Calculated properties

Task: estimate the DFT (PBE) result for W2MoSi6 [Fmmm, no. 69].
Answer: lowest Γ-point phonon frequency excluding acoustic modes (imaginary reported as negative) 135.9 cm^-1

Task: estimate the PET-OMat-S+D3(BJ) (machine-learned potential) result for the (110) surface of HgTe [F-43m] (7.1 Å film).
Answer: surface energy γ 0.29 J m-2

Q: What does r2SCAN meta-GGA give for HfGeSn2O8 [I-4m2, no. 119]?
A: The hole effective mass (harmonic mean over directions) is 1.687 m_0.

Q: What does r2SCAN meta-GGA give for a neutral vacancy on the rubidium sublattice (V_Rb) in Rb2KTaO8 [I-42m, no. 121] (supercell size: 24 atoms)?
A: The total spin magnetic moment of the cell is 1 μB and the maximum local spin moment is 0.110 μB.

Q: What does PBE+D3(BJ) give for a free-standing 2D crystal of ordered InSe0.5S0.5 [P3m1, no. 156] (2-layer slab)?
A: The nearest-neighbor distance averaged over all atoms is 2.599 Å, the out-of-plane distance between the outermost atoms is 13.48 Å and the average spacing between adjacent layers is 8.206 Å.

Task: estimate the PET-OMat-S (machine-learned potential) result for CoPdNi [P3m1, no. 156].
Answer: ΔE_f 0.07 eV atom⁻¹

Task: estimate the r2SCAN meta-GGA result for HfZr2TiSO7 [C2, no. 5] (remark: doubtful: it includes the strain energy of another functional's geometry).
Answer: ΔE_f -3.26 eV atom⁻¹

When TiSi2 (Fddd) is measured, the work function is 3.95 eV.
Task: estimate the DFT (PBE) result for the (001) surface of C54 TiSi2 [Fddd] (17.0 Å film).
Answer: work function Φ 3.75 eV